DFT results

rhombohedral CMoNNb (R3m, #160), under an applied pressure of 10 GPa
functional: r2SCAN meta-GGA
remark: without LO-TO splitting
ω<sub>max</sub>(Γ): 728 cm^-1